With LDA, we obtain for LaScRhSi2(1 0 0) (space group I-4m2) (slab thickness = 4.2 Å) (remark: doubtful: it includes the strain energy of another functional's geometry) a surface energy σ of 1.50 J m-2.
Calculations on PuSe (space group Fm-3m) with PBEsol+SOC yield a theoretical energy gap of 0.00 eV.
With r2SCAN, we obtain for Ni on the Fe site (site 3 of 5) in Fe14AlSi (space group P4/mmm) (1 of 28 replaced) a density of states within about 0.4 eV of the Fermi energy of 0.609 states/eV per atom, a spin polarisation near the Fermi level of -44.40 %, a net magnetic moment of the simulation cell (spin only) of 69.97 μB and a highest spin magnetic moment among all atomic sites of 2.816 μB.
Calculations on RaCa2As2 (space group P-3m1) with PBEsol (remark: without LO-TO splitting) yield a highest phonon wavenumber at q = 0 (without LO–TO splitting) of 200 cm⁻¹.
Calculations on a neutral Hf vacancy (site 1 of 3) in Hf3Zr4CN6 (space group P1) (28-atom cell) with r2SCAN yield an average outward movement of the atoms coordinating the defect site of 0.130 Å and a greatest distance moved by any host atom of 0.145 Å.
Calculations on Au3In3Sb (space group R-3) with PBEsol yield a softest optical mode frequency at q = 0 (negative if unstable) of 25.16 cm⁻¹.
Calculations on Mg2ZnWO6 (space group R3) with AK13 yield a theoretical maximum bandgap in the neighbourhood of the Fermi energy of 3.383 eV and a theoretical ε(lowest unoccupied) − ε(highest occupied) of 3.383 eV.
Calculations on Al on the Ge site in MgLa2GeO6 (space group R-3) (1 of 4 replaced) with optB86b-vdW (remark: doubtful: it includes the strain energy of another functional's geometry) yield a substitutional energy of -1.70 eV.
Calculations on a nanosheet of Ga2SnI6 (space group R3) (2-layer slab) with rVV10 yield an IP of 5.96 eV.
With HSE06, we obtain for Co3Si(1 1 0) (space group Cmcm) (slab thickness = 14.2 Å) (remark: doubtful: it includes the strain energy of another functional's geometry) a surface energy σ of 1.46 J m-2.
With r2SCAN, we obtain for the (100) surface of K2CdSnS4 (space group C2) (17.7 Å film) an electron affinity χ of 3.74 eV.
With r2SCAN+D3(BJ), we obtain for a nanosheet of Sc2Se3 (space group P-3m1) (thickness 1 layer) a cleavage energy Ecl of 0.29 J m-2.
Calculations on the (11-20) surface of CsCrVCl6 (space group P312) (9.3 Å film) with PBEsol yield a highest spin magnetic moment among all atomic sites of 3.110 μB.
Calculations on CuBr2 (space group C2/m) with LDA yield a theoretical energy gap of 0.00 eV.
With PBEsol, we obtain for the (110) surface of Hf5Te4 (space group I4/m) (22.5 Å film) an electron work function of 3.56 eV.
With r2SCAN+D3(BJ), we obtain for a sheet of PbCdBr2I2 (space group C2/m) (1 layer) a mean NN distance of 2.925 Å, a thickness excluding van der Waals radii of 3.590 Å, a lattice constant a of 4.304 Å and a b lattice parameter of 7.555 Å.
With CHGNet 0.3.0 (machine-learned potential), we obtain for RbCaCl3(1 0 0) (space group I4/mcm) (slab thickness = 14.7 Å) a surface energy σ of 0.20 J m-2.
With HSE06, we obtain for Pb on the In site in CsCl-type RhIn (space group Pm-3m) (1 of 16 replaced) a substitutional energy of 1.58 eV.
With PBEsol, we obtain for Mo on the As site in famatinite-type Cu3AsSe4 (1 of 4 replaced) a density of states within about 0.4 eV of the Fermi energy of 0.386 states/eV per atom.
Calculations on a neutral Sr vacancy (site 2 of 2) in BaSr2Cu (space group R3m) (28-atom cell) with SOGGA11 yield a density of states within about 0.4 eV of the Fermi energy of 1.127 states/eV per atom.
Calculations on Ir substituting for Sn in Cu2ZnSnSe4 (space group I-42m) (1 in 4) with PBEsol yield a substitutional energy of 2.06 eV.
With PET-MAD-S 1.6 (machine-learned potential), we obtain for PbCdSn2Se4 (space group C2/m) a modulus of rigidity (Hill average) of 21.41 GPa, a Hill-averaged Young's modulus of 55.61 GPa, a Hill-averaged Poisson ratio of 0.299, a speed of sound (longitudinal, polycrystalline) of 3.329 km s⁻¹, a polycrystalline shear wave velocity of 1.783 km s⁻¹ and an elastic Debye temperature θD of 197.8 K.
Calculations on Ba2SiSe3S2 (space group Cm) with r2SCAN50 (remark: doubtful: it includes the strain energy of another functional's geometry) yield a mixing energy relative to Ba2SiSe5 and Ba2SiS5 in the Cm structure of 19.71 meV/atom.
Calculations on Lu2BiO2(1 0 1) (space group I4/mmm) (slab thickness = 3.6 Å) with HSEsol (remark: doubtful: it includes the strain energy of another functional's geometry) yield a surface energy σ of 0.96 J m-2.
With PBEsol, we obtain for Pb substituting for Ag in SrLa2Ag2Al7 (space group C2/m) (1 in 6) a substitutional energy of 0.89 eV.
Calculations on Pd2Si(1 1 1) (space group Fm-3m) (slab thickness = 13.1 Å) with HSE06 yield an electron work function of 4.37 eV. When Pd2Si (P-62m) is measured, the work function is 5.1 eV.
With vdW-DF3-opt2, we obtain for Ca4AuAg2 (space group R-3m) a density of states within about 0.4 eV of the Fermi energy of 0.691 states/eV per atom.
With HSE06, we obtain for Cs5CuAs2 (space group R-3m) a theoretical direct band gap of 1.893 eV and an orientationally averaged effective hole mass (harmonic average) of 0.862 m₀.
Calculations on Cu substituting for In in corundum-type In2O3 (space group R-3c) (1 in 12) with TASK yield a net magnetic moment of the simulation cell (spin only) of 2 μB and a highest spin magnetic moment among all atomic sites of 0.927 μB.
With HSE06, we obtain for the (11-20) surface of Ti4SiC2S (space group P-6m2) (6.2 Å film) a density of states within about 0.2 eV of the Fermi energy of 0.404 states/eV per atom.
Calculations on a nanosheet of LiZnCl3 (space group C2/m) (2-layer slab) with r2SCAN+D4 yield a cleavage energy Ecl of 0.17 J m-2.
With r2SCAN, we obtain for a neutral Ti vacancy (8-fold site) in Ti2Te3 (space group R-3) (calculated in a cell of 30 atoms) a density of states within about 0.4 eV of the Fermi energy of 0.694 states/eV per atom.